Calculated properties

## Sn3Ge3Se3STe2 [Cm]
HSE06 results
remark: doubtful: it includes the strain energy of another functional's geometry
energy of mixing ΔE_mix (reference states: Sn3Ge3Se4Te2 and Sn3Ge3S4Te2, both in space group Cm): -5.749 meV/atom